{"compound": "a 6-atom Sb cluster on Si(111), with one H on each top Si atom", "system": "lowest flat-lying form", "method": "r2SCAN+rVV10", "remark": "the flat form isn't level", "minimum Sb–Sb distance within the cluster [Å]": 2.67, "nearest-neighbor distance to a surface H atom [Å]": 2.82, "Σq_Bader over the cluster atoms [e]": 0.09, "Σm_Hirshfeld over the cluster atoms (spin only) [μB]": 0.1, "adhesion energy relative to the free cluster frozen in its supported geometry (positive = bound) [eV]": 0.71}
{"compound": "silicon vacancy on the Hf/Si-terminated (001) face of HfSi in the FeB structure", "system": "most stable termination, unreconstructed", "method": "DFT-r2SCAN", "remark": "not checked against measurements; uses lower magnetic states in which it wasn't relaxed; this ideal face wouldn't be stable in equilibrium", "ν_0 across [010] from the Vineyard formula [THz]": 150, "imaginary frequency of the transition state across [010] (absolute value) [THz]": 4.4}
{"compound": "bare W(110) slab", "system": "reaction Hf(NMe2)4 → C8H23HfN4* + H* (by C-H scission; Hf(NMe2)4 = tetrakis(dimethylamido)hafnium) at a full inhibitor layer of methoxytrimethylsilane (bound by SiMe3(OMe) → SiC4H11O* + ½ H2; 2.7 per nm²), 1.48 nm² supercell, gas pressure 10 Pa", "method": "transition-state theory on r2SCAN+rVV10", "remark": "not checked against measurements; an unconfirmed saddle; with estimated vibrations", "activation energy for reaction out of the adsorbed state from the Arrhenius equation at 250 °C [eV]": 0.99, "log₁₀ of the Arrhenius prefactor for the surface reaction starting from the adsorbed state, in s⁻¹, at 250 °C": 8.5, "log k (base 10, k in s⁻¹) for the surface reaction from the adsorbed state at 250 °C": -1.0, "log10 k_r (reverse reaction, k_r in s⁻¹) at 250 °C": 8.6, "log10 γ (γ = reaction probability per collision) at 250 °C": -14.8}
{"compound": "amorphous Al2O3 with 7.2 OH per nm²", "system": "Ge atom (bonded to 4 Cl, and to O of the surface) of intact adsorbed GeCl4, coverage 0.90 per nm²", "method": "PBEsol ΔSCF on r2SCAN+rVV10 geometries", "remark": "not checked against measurements; one small patch, and a learned potential made the glass; the surface is metastable, as it has a lower form; a 3p hole stands in for the 3d one; a bond of the surface opens", "Ge 3d5/2 CLS relative to Ge coordinated to 4 Cl in an isolated GeCl4 molecule [eV]": -1.99}
{"compound": "Cu", "space_group": "Fm-3m", "system": "Ir on Cu's site at the coherent twin boundary on (111)", "method": "DFT-r2SCAN", "Q_Bader(Ir), site nearest the fault plane [e]": -0.67, "nearest-neighbor distance of Ir on the site nearest the fault plane [Å]": 2.559, "net atomic charge of Ir from Bader analysis, far from the fault [e]": -0.68, "distance between Ir and its closest neighboring atom, far from the fault [Å]": 2.558, "relaxation volume Ω_rel in the bulk-like region distant from the fault [Å3]": 3.8}
{"compound": "cubic zinc-blende GaN with 25% of the cations substituted by Er", "system": "stress-free, Ga36Er12N48 SQS supercell, one configuration", "method": "DFT-PBEsol", "remark": "not checked against measurements", "total energy difference with respect to the wurtzite phase [meV per formula unit]": 65.6}
{"compound": "the reaction C2H4* → 2 CH2* on Co(0001)", "method": "harmonic transition-state theory on r2SCAN+rVV10//rev-vdW-DF2", "remark": "the same calculation in rev-vdW-DF2 missed its lab check on barriers", "log₁₀ of the forward rate constant k_f (s⁻¹) at 200 °C": 3.4, "log₁₀ of the forward rate constant k_f (s⁻¹) at 300 °C": 5.1, "log₁₀ of the forward rate constant k_f (s⁻¹) at 400 °C": 6.2, "common logarithm of the rate constant of the back reaction in s⁻¹ per site, at 300 °C and unit coverages": 10.9, "base-10 logarithm of the reactive sticking coefficient at 300 °C": -0.3}
{"compound": "reaction of adsorbed Al(N(CH3)2) with adsorbed H to form adsorbed Al and adsorbed HN(CH3)2 on the Al/Co-terminated CoAl(110) surface", "method": "rev-vdW-DF2", "remark": "this method puts whole depositions too far uphill", "reaction energy with each species adsorbed separately [eV]": 0.98}
{"compound": "thermal ALD of RuAl on Al-terminated RuAl(100) from Ru(EtCp)2, then Al(CH3)3, then H2", "system": "doses: 10 Pa for 2 s then 100 Pa for 10 s then 100 Pa for 10 s, with 5 s purges", "method": "a mean-field microkinetic model on rev-vdW-DF2 (worse than guessing on published processes)", "remark": "this model missed its lab check; depends on steps whose barriers are unknown; the model has no sink for the precursor's carbon, so any that stays limits growth; the cycles deposit an excess of the co-reactant's metal, with solid C favoured; the co-reactant alone keeps depositing its own metal", "net Al deposition per ALD cycle at 400 °C [atoms/nm²]": 2.7, "net Ru deposition per ALD cycle at 400 °C [atoms/nm²]": 0.00}
{"compound": "unsupported (111) thin film of brookite-phase TiO2 with 5 cation layers", "system": "indexed with a = 9.2 Å, b = 5.4 Å, c = 5.1 Å, no adsorbates", "method": "r2SCAN+rVV10", "remark": "not checked against measurements", "layer-resolved ECoN averaged over both slab faces, cation layer 1 from the surface": 4.9, "layer-resolved ECoN averaged over both slab faces, cation layer 2 from the surface": 5.6, "layer-resolved ECoN averaged over both slab faces, cation layer 3 from the surface": 5.8}
{"compound": "amorphous Si4O5N2 network", "system": "reaction Si-O + NH3 → Si-NH2 + H-O of one molecule with one Si-O bond, at one Si–O–Si bridge of 91° chosen for a low-energy transition state and product, scissile bond 1.67 Å, 3 O and 1 N around the attacked Si, 2 Si around the leaving O", "method": "transition-state theory on r2SCAN+rVV10", "remark": "not checked against measurements; a learned potential made the glass; other bonds change too; may be several orders of magnitude too high; the highest of 2 saddles; the molecule is no longer intact at the start; no tunnelling or back reaction", "log10 of the rate constant in s⁻¹ from the pre-reaction complex at 25 °C": -0.7}
{"compound": "hexagonal aluminium nitride", "space_group": "P63mc", "system": "(11-20) cleavage, B4 structure, cut through a 1.55 Å interplanar gap, each side ending in Al and N atoms", "method": "DFT-r2SCAN", "rigid decohesion energy at an opening of 1.05 Å [J m-2]": 3.850, "rigid decohesion energy at an opening of 1.4 Å [J m-2]": 4.745, "rigid decohesion energy at an opening of 1.9 Å [J m-2]": 5.443, "rigid decohesion energy at an opening of 2.6 Å [J m-2]": 5.835, "rigid decohesion energy at an opening of 3.6 Å [J m-2]": 5.993, "unrelaxed cleavage energy at full separation [J m-2]": 6.031}
{"compound": "a free-standing (110) film of 8 cation layers cut from monoclinic (P21/c) HfO2", "system": "with 3 HCl taken up on each face per 38 Å² cell", "method": "r2SCAN+rVV10", "remark": "not checked against measurements; some molecules are loosely bound and turn easily; sensitive to the arrangement of H", "deviation of the cation interplanar spacing d_7,8 from its bulk value (planes indexed from the higher-vacuum-level surface) [%]": 3.1}
{"compound": "neutral Si–Ge bond hydrolysis in Si(GeH3)(OH)2–GeH3 (SiGe cluster model) in water", "system": "3 additional explicit water molecules, pure water, associative mechanism", "method": "ωB97M-V/SMD//B3LYP-D4", "remark": "this method missed its lab check; ωB97M-V's barriers for Ge and SiGe are far above those from measured etch rates", "gas-phase ΔE_el part of the activation Gibbs energy at 25 °C [kJ/mol]": 35.5, "solvation part of ΔG_act (continuum model, T = 25 °C) [kJ/mol]": -13.4, "ZPE contribution to ΔG‡ at 25 °C [kJ/mol]": 7.1, "thermal enthalpy contribution to ΔG‡ at 25 °C [kJ/mol]": -4.3, "−TΔ‡S (25 °C) [kJ/mol]": 53.4}
{"compound": "C", "space_group": "Fd-3m", "system": "interstitial Cr, neutral, 1e20 defects/cm³", "method": "PBEsol (partly with r2SCAN force constants) + T-matrix and Boltzmann transport", "remark": "the same calculation in r2SCAN missed its lab check; from a small supercell, whose images affect the defect strongly; rough, as a distortion around the defect is nearly unstable", "phonon thermal conductivity at 300 K including only the defect's force-constant perturbation and not its mass [W/m·K]": 287}
{"compound": "a shorted capacitor of polar (Pca21) Hf0.5Zr0.5O2 (001) between Ta(001) electrodes", "system": "8 cation planes thick, ordered alloy, bcc Ta strained to fit the film, abrupt single-domain model, polarization counted from cubic fluorite, at the interface that the polarization points away from", "method": "r2SCAN+rVV10", "remark": "not checked against measurements", "out-of-plane separation Δz between the film's outermost cations and the electrode's terminating plane [Å]": 2.77, "buckling of the first electrode layer [Å]": 0.18, "areal Bader charge density of the nearer half of the electrode [e/nm²]": 4.02, "average net Bader charge of the outermost O in the film [e]": -1.35, "largest outward offset of the film's O from its terminal cation layer [Å]": 1.36}
{"compound": "Ir(111) surface carrying 7.9 adsorbed iodine atoms per nm², with no termination before adsorption", "system": "surface area of 0.76 nm² per cell", "method": "r2SCAN+rVV10", "remark": "from a provisional projection", "mean I-Ir ICOHP for added I bonded to 1 Ir [eV]": -2.22, "average I–Ir ICOBI of added I atoms coordinated to 1 Ir": 0.45}
{"compound": "Σ9(114) boundary between two fcc Rh grains tilted symmetrically about [1-10]", "method": "LAK + Landauer transport", "remark": "the same calculation in r2SCAN missed its lab check", "specific resistance [fΩ m²]": 0.399, "R̄ [%]": 48.8, "Landauer conductance per unit cross-sectional area [×10¹⁵ S/m²]": 1.224}
{"compound": "wurtzite ZnO co-doped with Li (4.17% of cation sites) and Al (4.17% of cation sites)", "system": "stress-free, Zn44Li2Al2O48 SQS supercell, one configuration", "method": "DFT-r2SCAN", "remark": "not checked against measurements", "ε_11^S (static, ⊥ c)": 8.62, "ε_33^S (static)": 9.49}
{"compound": "Nb(CH3)3Cl2 + HCl → Nb(CH3)2Cl3 + CH4 (gas-phase protonolysis)", "method": "transition-state theory with Eckart tunneling on ωB97M-V//ωB97X-D3(BJ)", "remark": "this method missed its lab check on rates", "log10 of the high-pressure-limit rate constant (cm³ molecule⁻¹ s⁻¹) at 100 °C": -19.6, "log10 of the high-pressure-limit rate constant (cm³ molecule⁻¹ s⁻¹) at 200 °C": -18.3, "log10 of the high-pressure-limit rate constant (cm³ molecule⁻¹ s⁻¹) at 300 °C": -17.3, "log10 of the high-pressure-limit rate constant (cm³ molecule⁻¹ s⁻¹) at 400 °C": -16.6}
{"compound": "the reaction cyclo[CH(SiH2)CHCHCHCH]* → (Cp)* + SiH2* on Si-terminated NiSi2(111)", "method": "RPBE//rev-vdW-DF2", "remark": "not checked against measurements", "reaction energy with each species adsorbed separately [eV]": 0.22}
{"compound": "added Si atom in a-Ta4N", "system": "relaxation started from the biggest holes in the network, averaged over sites", "method": "PBEsol on r2SCAN geometries", "remark": "not checked against measurements; a learned potential made the glass", "dissolution energy relative to bulk Si [eV]": -1.52}
{"compound": "Rh(CH3NC(CH2)NCH3)(CO)2 adsorbed on Si-terminated MnP-type RhSi(011) (axes b < a < c)", "method": "rev-vdW-DF2", "d(Rh–N) in the adsorbate [Å]": 2.19, "r_max(C–N), adsorbate-internal bonds [Å]": 1.47, "r_max(Rh–C), adsorbate-internal bonds [Å]": 2.02, "r_max(C–O), adsorbate-internal bonds [Å]": 1.18}
{"compound": "isolated F⁰–Bi⁰ atom pair", "system": "unrestricted formalism, lowest electronic state obtained", "method": "scalar-relativistic Hartree-Fock", "remark": "unlike r2SCAN's", "number of unpaired electrons (n_α − n_β) at r = 0.25 Å": 2, "number of unpaired electrons (n_α − n_β) at r = 0.3 Å": 2, "number of unpaired electrons (n_α − n_β) at r = 0.35 Å": 2}